## gold on the silicon site near the Si$_4$O$_5$N$_2$/silicon(001) interface, 3.4 Å from interface 1 on the Si side
TASK results
remark: one site in one model; shallow levels aren't counted
preferred charge state for a Fermi level at the Si valence-band edge: 0.00 e
q at E$_F$ = E$_{CBM}$ of Si: -1 e

## interstitial O near the SiO$_2$/Si(110) interface, 5.7 Å deep in amorphous SiO$_2$ measured from interface 2, 0 state with 1 H and 1 O neighbours, -2 state with 1 H and 1 Si neighbours
hybrid DFT (HSE06) results
remark: one site in one model; shallow levels aren't counted; the defect moves or rebonds away from this site
preferred charge state for a Fermi level at the Si valence-band edge: 0.00 e
q at E$_F$ = E$_{CBM}$ of Si: -2 e

## phosphorus substituting for silicon with added hydrogen close to the interface between HfO$_2$ and Si(001), 0.4 Å into the silicon from its upper (001) interface with HfO$_2$ (interface 1)
TASK results
remark: one site in one model; shallow levels aren't counted; includes a wider rearrangement of the stack
preferred charge state for a Fermi level at the Si valence-band edge: 0.00 e
q at E$_F$ = E$_{CBM}$ of Si: -2 e